Simulation summary

compound	system	theory	unpaired spin population on the hydroxyl ligand from Hirshfeld analysis	Hirshfeld spin population on each tert-butoxo ligand
gaseous TaO(OH)(OtBu)2⁺	doublet, cation of: bis(tert-butoxo)(hydroxo)oxotantalum	ωB97X-D3(BJ)	0.00	0.04